Computed values

compound; space group; case; functional; remark; electron affinity χ [eV]; experiment
CsCl-type BaSe (211); -; terminated by half a layer of BaSe over BaSe, from the bulk band edges; HSE; -; 2.23; BaSe (cubic, Fm-3m): electron affinity = 0.95 eV (298 K)
TeO2 (110); C2/c, #15; terminated by O over Te, from the bulk band edges; r2SCAN+rVV10; -; 2.78; -
double perovskite Sr2InIrO6 (001); -; terminated by Sr2O2 over 2 O, from the bulk band edges; HSE; -; 2.34; -
LaTaO4; Cmc21; (110) surface, ending in O over La, from the bulk band edges; HSE; -; 1.76; -
MgBeSn2P4 (magnesium beryllium tin phosphide); I-4, #82; (112)-oriented surface, terminated by 2 P (out of 3 P) over MgBeSn2, from the bulk band edges; HSE; -; 4.07; -
ordered Ba0.25Sr0.75O (210); Pm-3m, #221; terminated by Sr2O2 over BaSrO2, from the bulk band edges; r²SCAN; -; 0.30; -
Sr2MgBiSb (strontium magnesium bismuth antimonide); Cmc21, #36; (010)-oriented surface, terminated by Sr over Sb, from the bulk band edges; r2SCAN+rVV10; -; 2.11; -
LaAuO3; Pbcm; (100) surface, ending in LaO2 over O, from the bulk band edges; HSE; -; 2.54; -
ordered Mg0.5Zn0.5Se (112); P-4m2, #115; terminated by MgZnSe2 over MgZnSe2, from the bulk band edges; r2SCAN+rVV10; -; 3.83; -
TiS3 (titanium sulfide); P21/m, #11; (001)-oriented surface, terminated by 2 S over Ti, from the bulk band edges; HSE; -; 4.74; -
Sr2CuAgAs2; P-6m2; (11-24) surface, ending in Sr2CuAgAs2 over Sr2CuAgAs2, from the bulk band edges; r²SCAN; -; 2.84; -
intermetallic Zr2Ni2GaBi (001); I-42d, #122; terminated by Zr over GaBi, from the bulk band edges; HSE; -; 3.77; -
KNaPrNbO5 (100); P4/nmm, #129; terminated by 2 O over KNaPrNbO, from the bulk band edges; HSE; 4f levels left out; 0.27; -
monoclinic Sr2CdWO6 (001); -; terminated by 2 O over CdW, from the bulk band edges; r²SCAN; -; 2.90; -
Mg4B6O13 (110); I-43m, #217; terminated by half a layer of B over 2 O, from the bulk band edges; r²SCAN; -; 2.20; -
Ta4Rh5Sb5 (tantalum rhodium antimonide); I-4, #82; (312)-oriented surface, terminated by RhSb over Ta4Rh3Sb4, from the bulk band edges; r²SCAN; -; 3.65; -
CuMoF6; P-1; (010) surface, ending in F over F and F, from the bulk band edges; HSE; -; 5.65; -
hexagonal GdInO3 (21-30); -; terminated by half a layer of O over 0.5 In (out of GdInO), half a layer of O, GdIn0.5O2 (out of GdInO3) and GdInO3, from the bulk band edges; r²SCAN; -; 3.34; -
BaCu2SnSe4 (barium copper tin selenide); Ama2, #40; (010)-oriented surface, terminated by Se over 2 Ba, from the bulk band edges; r2SCAN+rVV10; -; 2.78; -
AgScSnS4; Imma; (011) surface, ending in half a plane of Sn over Ag, from the bulk band edges; r²SCAN; -; 5.39; -
V2SiO4 (110); Pnma, #62; terminated by 2 O over SiO, O, V and 2 V, from the bulk band edges; HSE; -; 2.17; -
ordered Mg0.25Zn0.75S (001); Pm, #6; terminated by ZnS over ZnS and MgS, from the bulk band edges; HSE; -; 3.31; -
Cu2MgSiSe4; I-42m; (103) surface, ending in Se over Si, from the bulk band edges; HSE; -; 3.79; -
C6H3B3F9K3 (011); P-1, #2; terminated by F over F, half a layer of K, BF, H and F, from the bulk band edges; HSE; -; 1.53; -